Calculated properties

| crystal | space group | case | functional | remark | surface energy [J/m2] |
|---|---|---|---|---|---|
| TiCo | Pm-3m | (110) slab, slab thickness = 16.6 Å | PBEsol | - | 1.97 |
| Cd3SeTe2 | Imm2 | (100) surface, 4.5 Å film | WC | doubtful: it includes the strain energy of another functional's geometry | 0.27 |